Calculated properties

cluster of 6 Sb atoms on a 4H-SiC(0001) surface whose top-layer Si atoms are each terminated by a single H, lowest-lying isomer found, unreacted with the support by PBEsol (remark: the same calculation in r2SCAN+rVV10 missed its lab check; rests on an intact structure that is metastable against reacting with the surface) → binding energy per atom relative to isolated adatoms (positive = bound) 2.55 eV, binding energy of one atom to the rest of the adsorbed cluster, relative to an isolated adatom (positive if bound) 3.16 eV
F dopant at the O site of amorphous Ga-Zn-O with cation ratio Ga:Zn = 1:1, O site originally coordinated by two Ga (1.83, 1.84 Å) and one Zn (1.98 Å), Fermi level at the CBM, referenced to ½F2 and ½O2 by HISS (remark: a learned potential made the glass; not checked against measurements; one site in one model; includes a lasting rearrangement of the glass) → E^f (q = +1) 0.89 eV
gas-phase oxidative addition MoHCp(CO)2 + SiH2Cl2 → MoH2(SiHCl2)Cp(CO)2 by ωB97X-D3(BJ) (remark: the bond is only partly broken in the product) → Si–H distance in the product (broken bond) 1.92 angstrom, Si–H Mayer bond order in the product (broken bond) 0.25, length of the newly formed Mo–Si bond in the product 2.48 angstrom, Mayer bond order of the product's new molybdenum–silicon bond 0.80, length of the newly formed Mo–H bond in the product 1.71 angstrom, Mayer bond order of the product's new molybdenum–hydrogen bond 0.59
heavily doped Ge (Fd-3m) with Mg substituting for 1.56% of the host atoms (6.8×10²⁰ cm⁻³), neutral dopants on a regular lattice, r2SCAN cell of the dopant-free crystal, SOC off, L valley used for the CBM by TASK on r2SCAN geometries (remark: not checked against measurements) → Fermi energy measured down from the top of the valence band in the dopant-free host with as many holes and a uniform neutralizing background 0.539 eV
acetylacetone (enol) adsorbed on GaN(0001), with H on three in four of the top Ga atoms, non-dissociative adsorption, θ = 0.95 nm⁻² by RPBE-D3//r2SCAN+rVV10 (remark: not checked against measurements; the slab has an unscreened polarization field; at best metastable, as a reacted form is lower in r2SCAN+rVV10; a bond of the surface opens) → E_ads (negative for stable adsorption) -1.28 eV
bare monoclinic HfO2(-111), Zr atom (in C6H18N3Zr; bonded to 3 N, and to 3 O of the surface) of the adsorbed product of the step Zr(NMe2)4 → Zr(NMe2)3* + NMe2*, coverage 0.76 per nm² by r2SCAN+rVV10 (remark: the product may have lower forms) → shortest Zr–N bond length 2.05 angstrom, maximum Zr–N bond length 2.22 angstrom, smallest r(Zr–O) to a substrate atom 1.98 angstrom, longest adsorbate–surface Zr–O bond 2.48 angstrom, height h above the top non-H atom of the adsorbate-free slab 1.2 angstrom
β-gallium(III) oxide (C2/m, #12), substitutional F impurity at the O site complexed with a substitutional Fe impurity at the Ga site, charge 0, spin 2, on the O site with 3 Ga at a mean 1.91 Å and the Ga site with 6 O at a mean 2.00 Å, about C1 symmetry, nucleus: Ga with 4 O at 1.82 to 1.87 Å, 3.3 Å from the atom with the most spin by HSE06 → CQ(⁶⁹Ga) 17.9 MHz, ηQ 0.17, site spin magnetisation (Voronoi-cell integration) 0.004 electrons, Ns↑ − Ns↓ in the atom's PAW sphere 0.002 electrons, PAW-sphere p spin population of the atom 0.002 electrons, d-orbital spin population in the atom's PAW sphere 0.001 electrons
a-InGaZnO4 with 6.9 surface OH sites per nm², band of the bend of OH bonded to In and Zn (the lower in wavenumber of 2 such; one mode per cell) at the reacting site before the step O-H* + AlMe3 → O-AlMe2* + CH4, cell area 1.2 nm² by r2SCAN+rVV10 (remark: not checked against measurements; one small patch, and a learned potential made the glass; less sure, as it couples to atoms that were held) → IR intensity per cell with the field normal to the surface 13 km/mol
vacuum-separated Hf0.5Zr0.5O2 (111) slab containing 6 cation planes and constructed from the non-centrosymmetric orthorhombic structure (space group Pca2_1), polar axis c, Hf and Zr in alternating planes, 1×2 cell, with 2 OH⁻ on the positive face and 2 H⁺ on the negative face, doped with 2 La for Hf and 1 O vacancy per 91 Å² cell, dopants in the middle layers by r2SCAN+rVV10 (remark: not checked against measurements; sensitive to the arrangement of H; the k-mesh can miss a band edge) → ionisation energy EI on the P+ side 6.54 eV, ionisation energy I of the surface with negative bound charge 5.91 eV, electron affinity of the positive polar surface 2.67 eV, EA (negative polar face) 2.04 eV, computed energy gap (counting any surface states) 3.9 eV
P-4m2 Si3Ge with 3.8×10²⁰ Sb atoms/cm³ occupying 1.04% of the Si positions, ordered alloy, periodic neutral dopants, 2Si+2Ge neighbor site, undoped r2SCAN lattice parameters, site sym. mm2, w/o SOC by LAK on r2SCAN geometries (remark: not checked against measurements; another form is close in energy, and other methods may prefer it) → energy shift of the top of the valence band on doping, with the cores of the host atoms lined up -0.020 eV, band-unfolding weight of the VBM state 100 %, Sb contribution to the valence band maximum 1.3 %, dopant-induced CB edge shift (host-core reference) -0.038 eV, Bloch spectral weight of the CB edge 100 %, percentage contribution of antimony to the conduction band minimum (CBM) 2.1 %
β-Si3N4(10-10) with 4.5 NH2 and 4.5 NH per nm², band of the Si-N stretch of NH2 bonded to Si (mixed with the antisymmetric Si-N stretch of NH bonded to two Si; 4 modes per cell) at the reacting site before the step N-H* + Hf(NMe2)4 → N-Hf(NMe2)3* + HNMe2, 1.3 nm² cell by r2SCAN+rVV10 (remark: such values missed their lab check in r2SCAN+rVV10) → intensity-weighted average harmonic wavenumber 851 cm⁻¹, harmonic frequency of the deuterated isotopologue (D replacing H) 818 cm⁻¹
diamond cubic silicon (Fd-3m, #227), substitutional Au impurity complexed with interstitial vanadium, total magnetization (μB): 2 for q = 0, 3 for q = -1 by DD-r2SCAN (remark: such values missed their lab check) → Franck–Condon relaxation energy in charge state 0 after a vertical transition from charge state -1 0.07 eV, Huang-Rhys parameter for charge state 0, from the relaxed geometry of charge state -1 3.3, effective phonon energy ħΩ in charge state 0, along the 0/-1 configuration coordinate 22 meV, Franck–Condon relaxation energy in charge state -1 after a vertical transition from charge state 0 0.09 eV, Huang-Rhys parameter for charge state -1, from the relaxed geometry of charge state 0 3.9, effective phonon energy ħΩ in charge state -1, along the 0/-1 configuration coordinate 24 meV
corundum (aluminum oxide), substitutional Hf impurity at the Al site complexed with a substitutional Mg impurity at the Al site, charge -1, spin 1/2, about C3 symmetry, nucleus: Mg with 6 O at 1.96 to 2.13 Å, part of the defect, 2.78 Å from the atom with the most spin by HSE06 (remark: the isotropic part lacks core polarization) → ²⁵Mg A-tensor eigenvalue closest to zero 0.26 MHz, intermediate-magnitude principal value of the ²⁵Mg hyperfine tensor 0.26 MHz, ²⁵Mg HFC principal component Aii (largest in magnitude) -0.93 MHz
ordered Mg0.5Zn0.5O (Pmc21, #26), substitutional Au impurity at the Mg site, ordered alloy by r2SCAN with HSE06 band edges (remark: not converged with the cell's size; spin-orbit coupling matters here, and is left out; less sure for a partly filled d or f shell; the host's gap may be too narrow; this method missed its lab check) → E(2+/+) - E_VBM 0.82 eV, E_CBM - E(2+/+) 3.04 eV
the reaction AlCl3* → AlCl2* + Cl* on Al/Ni-terminated NiAl(110) precovered with 1.2 iPr-dad per nm², 1.64 nm² cell, iPr-dad: 1,4-diisopropyl-1,4-diazabutadiene by harmonic transition-state theory on rev-vdW-DF2 (remark: this method missed its lab check on clean surfaces' barriers; may be too fast, as any rise to the separated fragments isn't counted) → log10 of the forward rate coefficient in s⁻¹ at 200 °C 9.6, log10 of the forward rate coefficient in s⁻¹ at 300 °C 10.2, log10 of the forward rate coefficient in s⁻¹ at 400 °C 10.6, log10 of the probability of reaction per impinging gas molecule at 300 °C, provided the layer does not block it 0.0
amorphous In-Ga-O with In:Ga = 2:1, In atom (neighbours O at 2.10, 2.10, 2.12, 2.24 and 2.26 Å; nearest metal Ga at 3.18 Å; 2.59 Å from the defect) at interstitial H (charge +1; as a hydroxyl; nearest metals In at 2.6 Å, In at 2.6 Å, In at 2.8 Å, Ga at 2.8 Å and Ga at 3.0 Å) by r2SCAN ΔSCF (remark: not checked against measurements; a learned potential made the glass; without the cell's charged background, about 0.2 eV higher per unit of positive charge) → In 3d BE shift vs. mean In BE of the defect-free film 0.44 eV